Relaxed structures from a DFT study of these cases:
- C on O's site with added F near the interface of amorphous HfO2 on amorphous InGaZnO4
- C on O's site near the interface of amorphous HfO2 on amorphous InGaZnO4

They can include metastable forms and reference structures, such as a clean host or a free molecule. Learned potentials proposed many of the starting structures, and made any amorphous part.

A periodic cell (CFGa20Hf40In20O159Zn20, net moment 1 μB), relaxed in r2SCAN:
261
Lattice="11 0 0 0 11 0 0 0 26.3517" pbc="T T T"
O 7.887 1.055 0.049
O 6.055 8.401 0.09
In 1.728 9.331 0.222
O 4.353 5.721 0.448
O 5.192 0.086 0.462
Ga 0.847 4.349 0.726
O 3.432 8.277 0.682
In 9.543 2.149 0.918
O 10.356 5.599 0.853
Zn 5.251 2.025 1.017
O 0.213 7.967 1.115
O 7.622 9.778 1.525
Zn 6.978 7.504 1.586
O 7.17 5.425 1.701
In 4.847 9.567 1.822
O 0.758 10.293 1.841
In 1.887 1.044 1.923
In 9.697 9.578 1.853
O 0.746 2.84 1.979
O 1.826 5.37 1.993
Zn 7.286 0.599 2.072
O 3.665 2.15 2.192
Ga 8.991 5.505 2.209
In 3.638 6.593 2.243
O 8.787 7.453 2.281
O 6.653 2.415 2.364
Ga 0.651 6.785 2.474
O 9.29 0.808 2.617
O 9.224 3.656 2.629
O 5.366 7.744 2.781
O 3.214 10.448 2.832
Zn 2.95 3.771 2.88
Zn 6.216 4.192 2.935
O 1.99 7.825 3.133
O 5.847 10.858 3.366
O 4.516 4.849 3.456
O 10.451 5.929 3.62
Ga 1.63 9.615 3.568
Zn 4.245 0.944 3.716
In 0.102 3.852 3.788
Zn 8.18 2.45 3.895
O 10.347 9.27 3.908
O 1.239 0.612 4.084
In 9.125 7.591 4.501
In 10.205 0.351 4.58
O 1.992 3.981 4.564
O 7.67 5.966 4.553
In 5.8 7.163 4.751
Ga 6.853 10.368 4.795
O 3.683 6.773 4.909
O 7.301 8.641 4.945
O 6.771 3.255 5.046
O 10.136 2.608 5.128
O 8.176 0.668 5.182
O 3.747 1.761 5.382
O 2.095 9.413 5.42
In 3.651 4.758 5.549
Ga 7.265 4.787 5.918
In 2.053 0.604 6.078
Zn 5.441 2.141 6.085
Ga 3.017 7.971 6.087
O 5.97 0.088 6.254
O 5.63 5.567 6.318
O 9.925 7.486 6.449
O 0.001 10.71 6.452
O 4.786 8.435 6.651
Zn 0.418 8.758 6.72
Ga 10.596 2.995 6.882
Ga 7.731 0.912 7.064
O 0.102 4.714 7.236
O 1.839 7.35 7.332
O 8.342 4.834 7.416
Ga 4.931 10.103 7.428
O 0.994 1.916 7.515
Ga 9.793 6.017 7.498
O 3.272 4.4 7.572
O 9.177 2.115 7.736
O 6.466 2.177 7.741
Zn 5.588 6.952 7.699
O 3.208 10.703 7.674
O 8.515 10.476 7.894
Zn 1.726 5.543 8.049
In 10.419 0.309 8.393
O 7.2 7.246 8.681
O 0.675 9.448 8.736
O 5.866 10.393 8.939
Zn 2.054 2.375 9.025
In 7.801 3.362 8.969
Ga 4.218 4.516 9.246
O 4.502 6.422 9.186
O 10.428 6.469 9.229
In 7.624 9.18 9.213
Ga 2.418 10.03 9.238
Zn 5.435 1.317 9.44
O 3.908 2.687 9.613
Ga 0.009 8.171 9.899
O 1.934 0.569 10.035
O 6.11 4.467 9.989
O 3.667 8.924 10.025
O 2.383 5.404 10.064
O 9.854 0.807 10.294
O 7.052 1.932 10.408
O 9.362 8.725 10.386
In 6.333 6.591 10.528
Ga 3.182 7.124 10.469
O 9.091 3.885 10.568
Ga 9.665 5.62 10.694
O 1.19 2.849 10.788
O 4.793 0.539 11.147
O 1.443 7.946 11.055
O 6.569 8.808 11.094
Zn 0.442 0.928 11.312
Ga 4.921 9.732 11.251
In 8.175 0.628 11.534
In 3.182 1.753 11.576
Ga 1.661 4.426 11.578
O 8.201 6.316 11.575
Zn 6.632 3.337 11.728
O 4.548 6.696 11.774
O 0.016 5.315 11.914
O 3.396 3.913 12.189
In 8.725 8.285 12.396
In 9.784 3.301 12.53
O 9.149 10.246 12.645
O 1.401 10.437 12.556
Ga 4.363 5.269 12.887
Ga 1.323 8.41 12.933
O 4.276 9.266 12.939
O 7.918 2.209 12.983
O 10.757 1.59 13.121
C 2.203 0.367 13.171
O 6.103 4.528 13.158
F 6.602 10.968 13.167
O 10.623 7.688 13.325
O 2.153 6.726 13.45
O 1.096 3.914 13.615
Zn 7.684 5.781 13.658
O 7.377 7.657 13.812
Zn 5.724 8.418 13.777
O 9.383 4.732 13.98
Zn 10.241 10.801 14.005
Hf 0.303 5.817 14.098
Zn 3.423 10.269 14.372
Hf 1.361 2.086 14.457
Hf 7.156 1.152 14.736
O 4.289 5.625 14.729
O 1.871 8.852 14.801
O 5.476 2.353 15.182
Hf 3.057 7.223 15.336
O 8.693 0.035 15.36
O 0.447 0.244 15.478
Hf 5.631 4.333 15.455
O 4.765 8.352 15.515
O 7.311 5.287 15.647
O 8.315 2.543 15.774
O 2.789 2.574 15.844
O 1.682 5.733 15.822
O 0.057 2.739 15.903
O 10.243 6.103 15.867
O 5.89 10.933 15.877
Hf 9.139 4.405 16.162
O 3.15 10.781 16.23
Hf 9.802 1.219 16.552
Hf 4.411 1.272 16.657
Hf 1.24 9.76 16.742
O 7.499 7.9 16.953
Hf 5.952 9.187 17.054
O 2.379 7.898 17.2
O 10.764 8.289 17.172
O 5.352 4.439 17.388
Hf 0.59 6.446 17.434
Hf 1.683 3.339 17.481
O 10.83 4.359 17.608
O 10.221 10.642 17.784
O 8.283 4.714 17.954
O 5.829 1.612 18.085
O 5.116 7.585 18.091
Hf 6.738 6.184 18.186
Hf 8.972 8.752 18.151
O 9.225 1.994 18.33
O 3.399 2.33 18.31
O 7.481 10.151 18.348
O 2.058 5.137 18.548
O 1.994 10.285 18.471
O 4.83 10.155 18.564
O 0.924 1.997 18.692
Hf 3.47 8.582 19.068
Hf 5.183 3.323 19.2
Hf 9.784 3.789 19.286
O 10.56 6.167 19.314
O 8.113 7.228 19.286
Hf 6.248 0.341 19.745
Hf 9.786 0.457 19.674
Hf 2.522 0.873 19.746
O 1.63 7.794 19.736
O 5.793 5.373 19.753
O 9.966 9.149 19.928
O 6.787 2.58 20.231
O 4.516 1.337 20.418
Hf 1.358 5.789 20.371
O 8.585 4.778 20.512
O 8.109 0.122 20.741
O 0.536 0.251 20.7
O 0.358 4.086 20.733
O 4.216 7.675 20.717
O 2.948 9.982 20.666
O 9.681 2.229 20.779
O 4.103 3.896 20.812
Hf 9.237 6.642 20.954
Hf 0.767 9.163 21.069
O 2.241 2.074 21.407
O 5.973 9.989 21.466
Hf 4.641 5.781 21.61
Hf 7.52 3.607 21.798
O 0.119 7.065 21.757
Hf 0.351 2.306 21.914
O 7.932 7.845 21.885
O 2.511 5.959 21.991
Hf 4.103 2.386 22.345
O 6.478 5.257 22.306
Hf 4.162 9.263 22.293
Hf 7.891 9.806 22.35
O 10.084 9.596 22.544
O 2.061 8.713 22.624
O 4.001 0.267 22.86
O 6.144 2.471 22.912
O 8.906 5.595 22.854
O 5.076 7.426 23.123
O 4.13 4.331 23.229
O 8.723 2.9 23.276
O 0.591 0.856 23.467
Hf 1.505 6.983 23.461
O 0.404 3.449 23.555
Hf 7.22 6.761 23.589
O 8.504 0.152 23.959
O 7.25 8.812 24.087
O 3.253 2.163 24.319
Hf 9.667 4.439 24.386
Hf 10.376 10.446 24.37
O 3.941 9.298 24.532
O 6.111 0.333 24.567
Hf 7.312 2.005 24.587
O 0.058 6.05 24.59
O 2.919 6.36 24.712
Hf 4.116 0.277 24.886
O 5.871 5.858 24.905
O 0.59 8.651 24.883
Hf 1.188 2.073 25.026
Hf 3.974 4.357 25.195
O 8.47 6.386 25.249
Hf 4.549 7.428 25.34
O 8.198 3.636 25.615
O 5.543 3.081 25.756
Hf 7.244 10.036 25.785
O 10.786 0.798 25.927
O 10.712 3.332 25.937
Hf 10.136 7.303 25.869
O 9.281 9.276 25.89
O 2.228 3.712 26.018
O 2.373 0.413 26.118
Zn 6.786 4.814 26.271

A periodic cell (CFGa20Hf40In20O159Zn20, net moment 1 μB), relaxed in r2SCAN:
261
Lattice="11 0 0 0 11 0 0 0 26.3517" pbc="T T T"
O 7.92 1.07 0.062
O 6.094 8.39 0.1
In 1.763 9.306 0.258
O 5.244 0.061 0.437
O 4.402 5.707 0.436
Ga 0.865 4.357 0.703
O 3.483 8.264 0.676
O 10.349 5.567 0.805
In 9.591 2.124 0.95
Zn 5.306 2.001 0.994
O 0.25 7.933 1.133
O 7.666 9.783 1.527
Zn 7.03 7.502 1.592
O 7.213 5.422 1.708
In 4.909 9.564 1.826
In 1.908 1.055 1.888
O 1.864 5.407 1.937
In 9.729 9.536 1.913
O 0.779 10.282 1.853
O 0.771 2.852 1.957
Zn 7.343 0.584 2.135
O 3.687 2.174 2.119
Ga 9.039 5.508 2.213
In 3.703 6.59 2.245
O 8.823 7.449 2.317
O 6.652 2.373 2.393
Ga 0.725 6.803 2.524
O 9.252 3.652 2.614
O 9.327 0.801 2.668
O 3.261 10.51 2.739
Zn 2.976 3.789 2.815
O 5.426 7.743 2.774
Zn 6.293 4.163 2.948
O 2.056 7.861 3.158
O 4.574 4.826 3.411
O 5.888 10.826 3.413
O 10.503 5.924 3.618
Ga 1.731 9.675 3.558
Zn 4.322 0.998 3.651
In 0.125 3.824 3.789
Zn 8.262 2.444 3.943
O 10.372 9.245 3.967
O 1.247 0.656 4.059
O 2.024 4.051 4.492
O 7.742 5.927 4.603
In 9.187 7.557 4.589
In 10.252 0.31 4.657
In 5.884 7.128 4.736
O 3.784 6.772 4.854
Ga 6.873 10.34 4.866
O 7.346 8.616 4.979
O 10.079 2.644 5.131
O 6.832 3.244 5.064
O 8.216 0.631 5.243
O 3.841 1.855 5.306
O 2.376 9.588 5.324
In 3.734 4.723 5.467
In 2.138 0.682 6.033
Ga 7.309 4.758 5.981
Ga 3.062 8.024 5.952
Zn 5.524 2.109 6.078
O 6.011 0.05 6.348
O 5.672 5.559 6.34
O 0.118 10.688 6.528
O 9.84 7.496 6.603
O 4.783 8.441 6.696
Ga 10.576 3.057 6.88
Zn 0.384 8.732 6.896
Ga 7.799 0.914 7.114
O 1.804 7.363 7.073
O 1.164 2.186 7.198
O 0.001 4.788 7.341
O 3.319 4.459 7.496
O 8.298 4.77 7.538
Ga 4.899 10.096 7.481
Ga 9.658 6.052 7.697
Zn 5.616 6.981 7.689
O 3.246 10.866 7.712
O 6.485 2.144 7.796
O 9.248 2.091 7.811
Zn 1.719 5.592 7.817
O 8.558 10.461 7.938
In 10.476 0.248 8.49
O 7.254 7.221 8.678
Zn 2.041 2.534 8.832
O 0.662 9.323 8.862
In 7.816 3.295 9.123
Ga 4.346 4.572 9.078
O 5.831 10.301 9.068
O 4.535 6.452 9.23
In 7.674 9.144 9.223
Zn 5.243 1.397 9.332
Ga 2.433 10.333 9.342
O 10.195 6.509 9.466
O 1.295 0.745 9.583
O 3.819 2.87 9.638
O 2.203 5.651 9.818
O 3.498 8.893 9.882
O 6.111 4.477 9.958
Ga 10.911 8.188 10.088
O 3.893 0.371 10.437
O 9.652 0.871 10.354
Ga 3.085 7.193 10.411
O 6.766 1.903 10.469
In 6.323 6.554 10.508
O 1.123 3.081 10.575
O 9.305 8.949 10.623
O 9.05 3.803 10.824
Ga 9.552 5.557 10.939
Ga 4.87 9.808 10.857
Zn 0.276 1.42 11.144
O 6.487 8.734 11.081
Ga 1.514 4.716 11.233
O 1.32 7.811 11.245
In 7.992 0.57 11.441
In 3.124 2.027 11.594
O 8.107 6.388 11.708
O 4.414 6.859 11.845
Zn 6.37 3.163 11.929
O 0.02 5.407 12.093
O 1.702 10.236 12.104
O 3.014 4.21 12.224
In 8.369 8.458 12.481
F 4.929 1.966 12.691
O 4.477 9.704 12.695
C 1.9 0.191 12.819
In 9.665 3.076 12.828
Ga 4.263 5.339 12.85
O 7.803 2.107 13.015
Ga 1.088 8.378 13.031
O 10.745 1.233 13.108
O 5.926 4.56 13.191
O 7.975 10.5 13.215
Zn 5.443 8.234 13.333
O 10.318 8.69 13.372
Zn 7.497 5.781 13.699
O 1.761 6.725 13.685
O 0.739 3.484 13.937
O 7.096 7.646 13.896
O 9.231 4.755 13.964
Zn 9.966 10.484 14.016
Hf 0.332 5.371 14.237
Zn 3.644 10.134 14.331
Hf 1.494 1.594 14.473
O 4.212 5.825 14.657
Hf 7.39 0.998 14.755
O 1.906 8.95 14.768
O 3.143 0.648 15.329
O 5.977 2.421 15.341
O 4.508 8.522 15.299
Hf 2.893 7.192 15.378
O 0.379 10.997 15.37
Hf 5.286 4.301 15.499
O 8.793 2.511 15.598
O 7.083 5.288 15.709
O 5.879 10.888 15.729
O 8.784 10.951 15.676
O 10.199 6.059 15.817
O 3.513 3.224 15.906
O 1.696 5.486 15.931
Hf 8.899 4.485 16.153
O 0.826 2.204 16.268
Hf 4.614 1.469 16.532
Hf 10.053 1.225 16.642
Hf 5.806 9.061 16.808
Hf 1.033 9.637 16.778
O 7.429 7.991 17.003
O 2.184 7.827 17.177
O 10.623 8.194 17.21
Hf 1.917 3.457 17.45
O 10.787 4.223 17.41
Hf 0.485 6.331 17.445
O 5.378 4.417 17.483
O 4.925 7.439 17.782
O 10.499 10.635 17.872
O 8.226 4.707 17.981
O 5.9 1.533 18.092
Hf 6.659 6.114 18.15
O 2.319 10.399 18.072
O 3.462 2.241 18.215
Hf 8.918 8.73 18.251
O 9.319 1.95 18.355
O 5.073 9.948 18.495
O 2.018 5.215 18.576
O 7.881 10.402 18.608
O 1.072 2.342 18.944
Hf 3.463 8.553 19.013
Hf 5.241 3.259 19.234
Hf 9.983 3.738 19.279
O 10.551 6.047 19.277
O 8.07 7.175 19.281
Hf 9.639 0.405 19.716
Hf 2.521 0.925 19.671
O 1.585 7.858 19.708
Hf 6.298 0.291 19.794
O 5.795 5.377 19.767
O 9.921 9.052 20.001
O 6.83 2.543 20.24
O 4.535 1.316 20.364
Hf 1.372 5.839 20.419
O 8.669 4.686 20.468
O 2.97 9.984 20.53
O 0.534 0.187 20.562
O 4.217 7.636 20.611
O 9.734 2.204 20.783
O 4.112 3.855 20.797
O 0.397 4.141 20.843
Hf 9.23 6.571 20.94
O 8.076 0.217 20.983
Hf 0.731 9.173 21.094
O 2.295 1.98 21.443
O 5.987 9.9 21.424
Hf 4.675 5.751 21.606
O 0.12 7.034 21.741
Hf 7.615 3.565 21.798
Hf 0.411 2.29 21.903
O 7.978 7.801 21.904
O 2.553 5.983 22.002
Hf 4.171 9.237 22.236
Hf 4.146 2.354 22.345
O 6.518 5.206 22.279
Hf 7.909 9.761 22.417
O 2.079 8.718 22.581
O 10.104 9.573 22.572
O 4.053 0.224 22.827
O 8.921 5.514 22.822
O 6.188 2.455 22.9
O 5.089 7.39 23.049
O 4.154 4.309 23.217
O 8.778 2.841 23.301
O 0.605 0.828 23.451
Hf 1.538 6.995 23.486
O 0.454 3.416 23.554
Hf 7.248 6.713 23.571
O 8.531 0.079 24.031
O 7.223 8.767 24.107
O 3.294 2.121 24.305
Hf 9.701 4.413 24.395
Hf 10.414 10.422 24.407
O 3.98 9.259 24.486
O 6.145 0.322 24.551
Hf 7.331 2.009 24.602
O 0.091 6.034 24.569
O 2.954 6.363 24.712
Hf 4.151 0.233 24.866
O 5.891 5.848 24.882
O 0.643 8.624 24.891
Hf 1.222 2.051 25.009
Hf 4.004 4.351 25.189
O 8.512 6.382 25.204
Hf 4.598 7.429 25.336
O 8.2 3.663 25.59
O 5.575 3.075 25.739
Hf 7.287 10.039 25.796
O 10.834 0.775 25.938
O 10.734 3.297 25.926
Hf 10.171 7.28 25.874
O 9.318 9.238 25.902
O 2.249 3.707 25.99
O 2.408 0.37 26.092
Zn 6.797 4.824 26.284

A periodic cell (CFGa20Hf40In20O159Zn20, charge +1, net moment 2 μB), relaxed in r2SCAN:
261
Lattice="11 0 0 0 11 0 0 0 26.3517" pbc="T T T"
O 7.881 1.052 0.048
O 6.054 8.402 0.086
In 1.724 9.333 0.223
O 4.359 5.72 0.443
O 5.189 0.085 0.462
Ga 0.849 4.35 0.726
O 3.431 8.28 0.677
In 9.536 2.154 0.913
O 10.357 5.6 0.854
Zn 5.246 2.024 1.01
O 0.211 7.969 1.117
O 7.619 9.775 1.525
Zn 6.978 7.508 1.584
O 7.17 5.429 1.694
In 4.846 9.569 1.824
O 0.757 10.294 1.845
In 1.888 1.046 1.923
In 9.696 9.577 1.854
O 0.749 2.841 1.981
O 1.827 5.371 1.996
Zn 7.28 0.595 2.073
O 3.666 2.155 2.195
Ga 8.991 5.506 2.208
In 3.634 6.598 2.226
O 8.785 7.452 2.286
O 6.643 2.414 2.367
Ga 0.65 6.786 2.477
O 9.283 0.814 2.615
O 9.222 3.657 2.631
O 5.361 7.743 2.778
O 3.215 10.45 2.836
Zn 2.952 3.778 2.884
Zn 6.203 4.197 2.906
O 1.994 7.823 3.138
O 5.847 10.856 3.378
O 4.518 4.863 3.463
O 10.451 5.929 3.623
Ga 1.635 9.613 3.57
Zn 4.248 0.949 3.715
In 0.102 3.853 3.785
Zn 8.168 2.45 3.879
O 10.341 9.269 3.912
O 1.241 0.605 4.088
In 9.119 7.59 4.502
In 10.203 0.354 4.569
O 1.994 3.977 4.573
O 7.667 5.958 4.553
In 5.796 7.141 4.739
Ga 6.845 10.355 4.807
O 3.684 6.775 4.941
O 7.288 8.626 4.962
O 10.156 2.601 5.133
O 6.784 3.237 5.065
O 8.173 0.658 5.179
O 3.749 1.755 5.39
O 2.094 9.41 5.433
In 3.647 4.757 5.556
Ga 7.269 4.779 5.918
In 2.054 0.597 6.073
Zn 5.444 2.138 6.082
Ga 3.022 7.975 6.115
O 5.977 0.079 6.282
O 5.63 5.55 6.331
O 10.994 10.709 6.448
O 9.93 7.486 6.452
O 4.779 8.444 6.689
Zn 0.419 8.761 6.706
Ga 10.614 2.992 6.88
Ga 7.736 0.924 7.046
O 0.113 4.708 7.257
O 8.352 4.838 7.416
O 1.84 7.369 7.37
O 0.997 1.899 7.542
Ga 9.805 6.016 7.498
Ga 4.928 10.11 7.454
O 3.261 4.406 7.59
O 9.182 2.115 7.724
O 6.47 2.178 7.747
Zn 5.601 6.953 7.693
O 3.208 10.734 7.694
O 8.492 10.487 7.904
Zn 1.726 5.558 8.064
In 10.401 0.305 8.373
O 7.214 7.233 8.68
O 0.679 9.474 8.752
Zn 2.106 2.359 9.001
In 7.824 3.366 8.957
O 5.836 10.376 9
Ga 4.241 4.528 9.232
O 4.524 6.425 9.198
O 10.465 6.47 9.232
In 7.631 9.165 9.204
Ga 2.419 10.03 9.24
Zn 5.479 1.331 9.427
O 3.946 2.696 9.596
Ga 0.023 8.18 9.899
O 6.125 4.459 9.995
O 3.675 8.919 10.009
O 2.007 0.554 10.117
O 2.412 5.408 10.11
O 9.877 0.818 10.281
O 7.091 1.932 10.4
O 9.366 8.71 10.377
O 9.129 3.88 10.546
In 6.359 6.576 10.528
Ga 3.214 7.127 10.484
Ga 9.691 5.62 10.688
O 1.316 2.829 10.835
O 1.458 7.968 11.072
O 6.588 8.796 11.094
O 4.849 0.585 11.185
Ga 4.955 9.762 11.172
Zn 0.456 0.995 11.281
In 8.198 0.617 11.527
In 3.254 1.8 11.533
Ga 1.686 4.445 11.618
O 8.224 6.301 11.578
Zn 6.635 3.329 11.717
O 4.576 6.678 11.798
O 0.02 5.284 11.928
O 3.406 3.873 12.26
In 8.732 8.276 12.389
In 9.739 3.308 12.531
O 9.208 10.232 12.603
O 1.451 10.473 12.662
Ga 4.389 5.251 12.911
Ga 1.342 8.331 12.944
O 4.278 9.276 12.855
O 7.905 2.194 12.979
O 10.765 1.609 13.079
F 6.638 10.925 13.148
C 2.215 0.37 13.203
O 6.126 4.512 13.167
O 10.628 7.66 13.33
O 2.166 6.66 13.453
O 1.099 3.923 13.652
Zn 7.692 5.783 13.687
Zn 5.711 8.369 13.669
O 7.377 7.655 13.803
O 9.379 4.722 13.997
Zn 10.194 10.835 14.009
Hf 0.278 5.807 14.13
Zn 3.593 10.129 14.42
Hf 1.268 2.142 14.523
Hf 7.093 1.152 14.72
O 4.318 5.619 14.754
O 1.873 8.819 14.766
O 5.396 2.344 15.162
O 8.629 0.03 15.337
Hf 3.05 7.189 15.348
O 4.721 8.413 15.433
O 0.392 0.268 15.472
Hf 5.66 4.316 15.466
O 7.323 5.3 15.67
O 8.197 2.542 15.791
O 1.664 5.728 15.843
O 5.825 10.931 15.845
O 2.705 2.596 15.888
O 10.888 2.762 15.864
O 10.223 6.091 15.891
O 3.083 10.832 16.123
Hf 9.145 4.373 16.186
Hf 9.712 1.205 16.555
Hf 4.374 1.283 16.66
Hf 1.218 9.771 16.72
O 7.495 7.897 16.937
Hf 5.947 9.183 17.029
O 2.367 7.916 17.183
O 10.751 8.298 17.158
O 5.348 4.422 17.384
Hf 0.576 6.462 17.458
Hf 1.702 3.374 17.555
O 10.845 4.358 17.622
O 10.197 10.646 17.775
O 8.287 4.704 17.965
O 5.098 7.578 18.029
O 5.813 1.606 18.066
Hf 8.957 8.753 18.148
Hf 6.745 6.177 18.167
O 9.208 2.001 18.334
O 3.396 2.339 18.329
O 7.452 10.146 18.313
O 2 10.323 18.416
O 4.805 10.155 18.515
O 2.074 5.169 18.571
O 0.911 2.018 18.722
Hf 3.462 8.579 19.05
Hf 5.192 3.322 19.204
Hf 9.79 3.787 19.302
O 10.55 6.17 19.315
O 8.104 7.226 19.276
Hf 6.242 0.338 19.733
Hf 9.795 0.461 19.677
O 5.796 5.374 19.736
O 1.61 7.807 19.712
Hf 2.519 0.871 19.758
O 9.959 9.159 19.917
O 6.79 2.567 20.223
O 4.516 1.329 20.413
Hf 1.352 5.811 20.394
O 8.585 4.774 20.517
O 2.943 9.978 20.639
O 8.107 0.116 20.716
O 0.545 0.244 20.698
O 0.362 4.098 20.737
O 4.211 7.67 20.688
O 9.685 2.228 20.787
O 4.113 3.894 20.812
Hf 9.227 6.642 20.957
Hf 0.753 9.162 21.075
O 2.243 2.078 21.409
O 5.967 9.989 21.444
Hf 4.643 5.783 21.605
Hf 7.513 3.6 21.797
O 0.115 7.071 21.755
Hf 0.356 2.313 21.922
O 7.925 7.851 21.875
O 2.513 5.972 21.999
Hf 4.104 2.386 22.348
O 6.48 5.258 22.297
Hf 4.158 9.262 22.282
Hf 7.885 9.811 22.344
O 10.078 9.6 22.536
O 2.06 8.718 22.613
O 3.997 0.261 22.852
O 6.142 2.467 22.908
O 8.908 5.609 22.856
O 5.072 7.427 23.105
O 4.129 4.333 23.226
O 8.715 2.911 23.28
O 0.589 0.86 23.464
Hf 1.505 6.995 23.476
O 0.403 3.455 23.557
Hf 7.221 6.763 23.584
O 8.501 0.156 23.951
O 7.246 8.814 24.079
O 3.254 2.16 24.316
Hf 9.665 4.443 24.391
Hf 10.369 10.45 24.369
O 3.94 9.294 24.521
O 6.107 0.332 24.564
Hf 7.305 2.008 24.592
O 0.057 6.054 24.591
O 2.918 6.364 24.715
Hf 4.113 0.271 24.881
O 5.87 5.862 24.894
O 0.59 8.652 24.879
Hf 1.189 2.072 25.029
Hf 3.975 4.358 25.193
O 8.467 6.383 25.25
Hf 4.551 7.432 25.334
O 8.204 3.631 25.627
O 5.546 3.081 25.75
Hf 7.242 10.036 25.783
O 10.782 0.797 25.924
O 10.715 3.333 25.937
Hf 10.133 7.304 25.871
O 9.278 9.277 25.885
O 2.231 3.711 26.018
O 2.371 0.413 26.117
Zn 6.793 4.826 26.26
